First-principles data

According to hybrid DFT (HSE06), a C atom occupying an O lattice site (C(O)) in B4 ZnO (charge 0, spin 1, about C1 symmetry, nucleus: O with 4 Zn at 1.97 to 1.98 Å, 3.19 Å from the atom with the most spin) has a p-orbital spin population in the atom's PAW sphere of 0.036 electrons.